{"compound": "Mg2Pb4Se5Te", "space_group": "P3m1", "method": "evGW0@r2SCAN", "theoretical direct band gap [eV]": 1.986}